First-principles data

Q: What does DFT-LDA give for the Sc4Te4Se(110) surface [No. 12] (3.8 Å slab)?
A: The density of states within about 0.2 eV of the Fermi energy is 0.632 states/eV per atom.

Q: What does HSE06 hybrid DFT give for a (110)-cut slab of Zr3Ti2Zn (thickness ~9 Å, Mn replacing the outermost Ti atoms)?
A: The density of states within about 0.2 eV of the Fermi energy is 0.687 states/eV per atom.

Task: estimate the HSE06 hybrid DFT result for a (110) film of Au5CuBi4 (about 12 Å thick, with P for the outermost Bi).
Answer: density of states within about 0.2 eV of the Fermi energy 0.329 states/eV per atom

Task: estimate the DFT (PBEsol) result for the Hf5TaFe4(110) surface [No. 123] (4.4 Å slab).
Answer: density of states within about 0.2 eV of the Fermi energy 1.258 states/eV per atom